formula & symmetry & system & method & remark & result \\
\hline
BaMgAu2 & - & slab model of the (11-20) surface, approximately 14 Å thick, indexed in the ordered unit cell, with Pd on the outermost Au sites & DFT-PBEsol & - & D(E) averaged from about 0.2 eV below to about 0.2 eV above EF 0.410 states/eV per atom \\
tricopper silicide & - & slab model of the (0001) surface, ≈8 Å thick, Cu → Ag substitution at the outermost Cu sites & DFT-r2SCAN & doubtful & D(E) averaged from about 0.2 eV below to about 0.2 eV above EF 0.387 states/eV per atom \\
CuGaGe & F-43m & - & DFT-PBEsol & - & D(E) averaged from about 0.2 eV below to about 0.2 eV above EF 0.330 states/eV per atom; mean Fermi velocity ⟨vF⟩ 10.94 10⁵ m/s; G_Hill 25.67 GPa; VRH-averaged elastic modulus E 70.60 GPa; elastic stiffness c11 120.3 GPa; elastic stiffness c12 81.02 GPa \\
Y2HfGa2 & - & slab model of the (100) surface, approximately 14 Å thick, indexed in the ordered unit cell, with Al on the outermost Ga sites & DFT-HSE06 & - & D(E) averaged from about 0.2 eV below to about 0.2 eV above EF 0.813 states/eV per atom \\
PdAuSn6Sb2 & - & slab model of the (100) surface, roughly 12 angstroms thick, using the ordered phase's crystallographic axes & DFT-PBEsol & - & D(E) averaged from about 0.2 eV below to about 0.2 eV above EF 0.420 states/eV per atom \\
Nb2WMo8 & C2/m & (001) surface, 6.8 Å film & DFT-r2SCAN & - & D(E) averaged from about 0.2 eV below to about 0.2 eV above EF 1.031 states/eV per atom \\
MnPd8 & I4/mmm & (100) surface, 8.2 Å film & DFT-HSE06 & - & D(E) averaged from about 0.2 eV below to about 0.2 eV above EF 0.421 states/eV per atom; degree of spin polarisation around EF -43.93 %; largest single-site spin moment (m_max) 4.407 μ_B \\
AgIn4 & I4/m & (001) surface, 9.8 Å film & HISS & doubtful: the cells may differ in a second way, such as a distortion that only some of them made, so their differences needn't come from the stated change & D(E) averaged from about 0.2 eV below to about 0.2 eV above EF 0.332 states/eV per atom \\
Ag5Al3 & - & slab model of the (100) surface, thickness ≈ 9 Å, indexed as {103} in the underlying tetragonal cell & DFT-r2SCAN & - & D(E) averaged from about 0.2 eV below to about 0.2 eV above EF 0.316 states/eV per atom \\
MgLa2(110) slab & P4/mmm, tetragonal & film thickness 10.6 Å & SG4 & - & D(E) averaged from about 0.2 eV below to about 0.2 eV above EF 1.413 states/eV per atom \\
Pt3AuZn4(110) slab & P4/mmm, tetragonal & film thickness 10.1 Å & HISS & doubtful & D(E) averaged from about 0.2 eV below to about 0.2 eV above EF 0.289 states/eV per atom \\
ScHfAg(001) slab & Pnma, orthorhombic & film thickness 6.0 Å & r2SCAN+SOC & - & D(E) averaged from about 0.2 eV below to about 0.2 eV above EF 1.905 states/eV per atom \\